DFT results

compound	symmetry	system	functional	remark	result	experiment
RuCu3	I4/mmm	-	PET-MAD-S 1.6 (machine-learned potential)	without LO-TO splitting	highest zone-center phonon 253 cm⁻¹	-
CaMg2Al6C6	P-31m	-	HSE	doubtful: it includes the strain energy of another functional's geometry	energy of mixing from MgAl2C2 and CaAl2C2 in the P-3m1 structure 19.62 meV/atom	-
KGaSe2	C2/c	+0.8% equibiaxial strain in (001)	GGA-PBEsol	-	computed band gap 2.4 eV	-
ordered Sn0.5Si0.125Ge0.375	R3m	-	HISS	-	density of states within about 0.2 eV of the Fermi level 0.039 states/eV per atom	-
LiVCoAl	F-43m	-	PET-OMat-S+D3(BJ) (machine-learned potential)	-	highest zone-centre vibration of the computed cell 550.2 cm⁻¹	-
Ti2N	Cmcm	-	PBEsol+DMFT	-	largest lasting moment of a d shell in the paramagnet 0.093 μB; largest instantaneous moment of a d shell 1.566 μB; mass enhancement of the quasiparticles 1.187	-
ordered RuSi0.5Ge1.5	P3m1	-	r²SCAN	-	volume 17 Å³ per atom	-
Y3PS2	P-3m1	-	HSE	-	density of states within about 0.2 eV of the Fermi level 0.297 states/eV per atom	-
Lu2C	P-3m1	-	GGA-PBEsol	-	density of states within about 0.2 eV of the Fermi level 0.769 states/eV per atom; mean Fermi velocity 2.329 10⁵ m/s; Drude plasma energy (mean over directions) 2.680 eV; Drude plasma energy (in the basal plane) 2.942 eV; Drude plasma energy (along c) 2.057 eV; resistivity times mean free path, ρλ (mean over directions) 18.89 10⁻¹⁶ Ω m²	-
Nb5Cu	Cmmm	-	HSE	-	density of states within about 0.2 eV of the Fermi level 0.838 states/eV per atom	-
Sr2IrZn	R3m	-	MACE-MPA-0 (machine-learned potential)	-	volume 33 Å³ per atom	-
ordered K0.5Li0.5BO2	I-4	-	r²SCAN	-	formation energy -2.2 eV per atom	-
stannite copper cadmium tin selenide	-	-2.4% equibiaxial strain in (100)	GGA-PBEsol	-	computed band gap 0.0 eV	unstrained Cu2CdSnSe4 (tetragonal, I-42m): band gap 0.89 eV
BaRhIrSn2	I-4m2	-	SG4	-	computed band gap 0.0 eV	-
antiperovskite La3CSn	-	-	r2SCAN+D3(BJ)	doubtful: it includes the strain energy of another functional's geometry	formation energy -0.7 eV per atom	-
damiaoite (PtIn2)	-	uniaxial [110] strain of +1.5%	HSE	-	density of states within about 0.2 eV of the Fermi level 0.332 states/eV per atom; mean Fermi velocity 13.10 10⁵ m/s; energy relative to the unstrained cell 1.743 meV/atom; uniaxial stress, positive in tension 1.774 GPa	-
ordered Mg0.5Cd0.5S	R3m	-	HSE	-	computed band gap 2.8 eV	-
ZrPdGeSi	Pmn2_1	-	PET-OMat-S (machine-learned potential)	-	lowest optical phonon at the zone centre (negative if imaginary) 49.23 cm⁻¹	-
W3As4	I4/mmm	-	LDA	-	density of states within about 0.2 eV of the Fermi level 0.550 states/eV per atom	-
L12-ordered Au3Cu	-	-	r2SCAN+D3(BJ)	-	mean Fermi velocity 9.031 10⁵ m/s	-
NbW4Mo	C2/m	+1.5% uniaxial strain along [010]	WC	-	density of states within about 0.2 eV of the Fermi level 0.405 states/eV per atom; energy relative to the unstrained cell 3.690 meV/atom; uniaxial stress, positive in tension 4.916 GPa	-
ordered WNbGe1.5Si2.5	P4mm	-	r²SCAN	-	resistivity from phonons at 300 K (in the basal plane) 13.68 μΩ cm; resistivity from phonons at 300 K (along c) 42.26 μΩ cm; electron-phonon coupling constant λ 0.206; electrons' mean free path at 300 K 12.81 nm	-
yttrium scandate (YScO3)	Imma	-	HSE	-	lattice constant a 5.601 Å; lattice constant b 8.108 Å; lattice constant c 5.488 Å; density 4.847 g/cm³; mean distance to the nearest neighbour 2.106 Å	YScO3 (perovskite, Pnma): density 4.931 g/cm³ (from unit-cell volume)
BaRu2SiP	I4mm	-	mBEEF	-	density of states within about 0.2 eV of the Fermi level 0.429 states/eV per atom	-
ordered Sc0.75Ga0.25N	I4/mmm	-	GGA-PBEsol	-	lowest optical phonon at the zone centre (negative if imaginary) 92.65 cm⁻¹	-
CuInSn	F-43m	-	r²SCAN	-	lattice constant a 6.348 Å; density 7.712 g/cm³; mean distance to the nearest neighbour 2.749 Å	-
hexagonal lithium peroxide	-	uniaxial [11-20] strain of -0.5%	r²SCAN	-	mean lattice thermal conductivity at 300 K 7.486 W/(m K); lattice thermal conductivity across the c axis at 300 K 8.227 W/(m K); mean lattice thermal conductivity at 300 K with a single isotope of each element 7.569 W/(m K)	-
BeHgMg2S4	R3m	-	MACE-MPA-0 (machine-learned potential)	-	volume 22 Å³ per atom	-
CdSiN2	I-42d	at 10 GPa	r²SCAN	-	volume 11 Å³ per atom	-
Al2C3N6	R-3c	-	HSE	-	computed band gap 4.2 eV	-
Nb3Ru2Mo2	R-3m	-	PET-OMAD-S (machine-learned potential)	-	lowest optical phonon at the zone centre (negative if imaginary) 117.3 cm⁻¹	-
CsLiMgS2	I-4m2	-	GGA-PBEsol	-	volume 24 Å³ per atom	-